Simulation summary

At the DFT-PBE level, CdCl6Cs2Hg in Fm-3m, cubic shows an electron band mass of 0.18 mₑ.

According to DFT-PBE, a (110)-oriented Co2FePd surface in P4mm, tetragonal (thickness t = 5.6 Å) has a net magnetization of 1.7 μB per atom.

According to optB88-vdW, a sheet of BiSSbTe2 in R3m, rhombohedral (1-layer-thick film) has a calculated lowest direct band-gap energy E_dir of 1.235 eV.

According to DFT-PBEsol, the (100) facet of lithium indium oxide (LiInO2) in I41/amd, tetragonal (thickness t = 6.5 Å) has an E_vac − E_VBM of 5.5 eV.